We ran ωB97X-D3(BJ) on the transition state of the gas-phase silylation MoH2(EtCp)2 + SiH4 → MoH2(EtCp)(SiH3) + EtCpH (singlet path; EtCpH: 1-ethylcyclopentadiene) and found that its breaking Mo–C bond length is 2.18 angstrom, its Mayer bond order (MBO) of the Mo–C bond being broken is 1.81, its breaking H–Si bond length is 2.11 angstrom, its Mayer bond order (MBO) of the H–Si bond being broken is 0.18, its interatomic distance R(Mo-Si) of the incipient bond is 2.47 angstrom and its Mayer bond order of the forming Mo-Si bond is 0.87.